Simulation summary

Compound  Case  Functional  Remark  Result
β-Si$_3$N$_4$(0001) termination carrying 6.0 NH$_2$ + 6.0 NH per nm²  surface N atom (bonded to H and Si, and to Si of the adsorbate; donating an H bond to N; level with the adsorbate-free surface's top heavy atom) beside the adsorbed product of the step N-H* + SiH2(NEt2)2 → N-SiH2(NEt2)* + HNEt2, coverage 0.67 per nm²  PBEsol ΔSCF on r2SCAN+rVV10 geometries  its lab check passed, but had no case like this; the product may have lower forms  nitrogen 1s ionisation energy referred to the adsorbate-free surface's vacuum level after calibration against a single measured line 401.49 eV; binding energy offset of the nitrogen 1s photoemission peak from the substrate's own peak 0.94 eV
α-cristobalite SiO2(101) with 4.9 single silanols per nm²  N atom (in C6H16MoN3; bonded to C and Mo) of the adsorbed product of the step O-Mo(NtBu)2(NMe2)* → O-Mo(NtBu)(NMe2)(NH)* + Me2C=CH2 (earlier: Mo(NtBu)2(NMe2)2 binds at O-H and loses NMe2 as HNMe2), coverage 0.61 per nm²  HSE06 ΔSCF on r2SCAN+rVV10 geometries  its lab check passed, but had no case like this; the product may have lower forms  nitrogen 1s ionisation energy referred to the adsorbate-free surface's vacuum level after calibration against a single measured line 403.35 eV